## CsAsH2 (No. 8)
SCAN+rVV10 results
remark: doubtful
directionally averaged hole effective mass (harmonic mean): 2.203 m_e

## H4MnPO5F (P-1), Cr substituting for Mn, 1 in 4
MGGAC results
total spin moment per cell: 18.98 μB
largest single-site spin moment (m_max): 4.632 μB

## CaLa6Te8 (I4/mmm), neutral La vacancy, 30-atom cell, from the pure elements
HSE results
remark: doubtful: it includes the strain energy of another functional's geometry
defect formation energy: 2.38 eV

## Cs4SrSn3Se9 (No. 146), neutral Cs vacancy (V_{Cs}) (8-fold site), 34-atom supercell, elemental reference states
GGA-PBEsol results
defect formation energy: 3.46 eV